Computed values

Formula, Space group, Functional, Result
monoclinic Y6AsTe5, "C2/m, #12", r2SCAN+rVV10, interband ε2 (0.5 eV) 66; interband ε2 (0.75 eV) 40; interband ε2 (1 eV) 20; interband ε2 (1.25 eV) 9.2; interband ε2 (1.5 eV) 5.5; interband ε2 (2 eV) 3.4
K2UF6, P-62m, DFT-HSE06, calculated least direct gap 3.56 eV